tetragonal PbCa4TeSe4 (I4/m, #87); PET-OMAD-S (machine-learned potential); average volume per atom: 27.2 Å^3/atom
monoclinic BiTl2Ag3O6 (C2/m, #12), +0.8% equibiaxial strain in (100); HSE06; computed minimum direct band gap: 2.463 eV; energy difference ΔE with respect to the unstrained lattice: 0.716 meV per atom; mean biaxial stress (tension positive): 0.855 GPa